Simulation summary

compound	symmetry	system	theory	remark	magnetization M [μ_B/atom]
UNiSb2	No. 129	-	PBEsol+SOC	not the ground state	0.3
TiAg	No. 221	with the lattice vectors of TiRu	PBEsol	doubtful	0.4
MnRuBr6	No. 12	(010) plane strained biaxially by -2.4%	HSEsol	-	0.9
Mn3WO6	R-3	-0.5% uniaxial strain along [11-20]	Hartree-Fock	not the ground state	1.5
MnPd4Cu3Ni	Fmm2	at 6 GPa	r²SCAN	-	0.6
CoNi2Ga	No. 123	(001) plane strained biaxially by -2%	AM05	-	0.4
CrBiTe2	No. 166	P = 4.5 GPa	r²SCAN	-	0.0
MoIrCo6	No. 123	-	LDA	doubtful: the smearing may have much effect on the result	0.3
Fe3Sn4	No. 12	-	PBEsol	-	0.0
Ba3HfMn2O9	No. 156	-	PBEsol+U	-	0.0
CsRbIrCl4Br2	No. 119	+3.6% equibiaxial strain in (001), other strain components zero	AM05	-	0.1
GdNiIn4Ge2	No. 166	-	r²SCAN	-	0.9